SnAsTe3 in R3m by r2SCAN → average volume per atom 31 A^3/atom